First-principles data

Nd2AlNO3 [#107] by DFT-PBEsol → maximum local spin moment 2.860 Bohr magnetons
Hg7Al [#225] by r2SCAN+SOC → density of electronic states g(E) within roughly 0.2 eV on either side of the Fermi level 0.312 states/eV per atom
C10H8Cl2CuI2N2 [P-1] by DFT-r2SCAN → magnetization M 0.04 Bohr magnetons per atom
ScInPbCl6 [#149], uniaxial strain ε = +0.5% along [0001] by MACE-MPA-0 (machine-learned potential) → V/N 34.0 Å^3/atom
Zn9Ni2Au [P4/mmm] by DFT-HSE06 (remark: doubtful: it includes the strain energy of another functional's geometry) → formation energy from the elements -0.15 eV atom⁻¹
delta-AuSn [#194], uniaxial strain ε = +0.75% along [0001] by DFT-HSE06 → density of electronic states g(E) within roughly 0.2 eV on either side of the Fermi level 0.296 states/eV per atom, average band velocity magnitude at E_F 13.03 10⁵ m/s
K2PdHg2Cl8 [#12], biaxially strained by +3% in the (100) plane, cell otherwise fixed by DFT-PBEsol → calculated direct band gap 1.839 eV
CaUSi4 [#51] by SevenNet-0 (machine-learned potential) (remark: not the ground state) → V/N 19.2 Å^3/atom